| formula | space group | theory | volume [Å³/atom] |
|---|---|---|---|
| InAl3N4 | P3m1 | PET-MAD-S 1.6 (machine-learned potential) | 11.6 |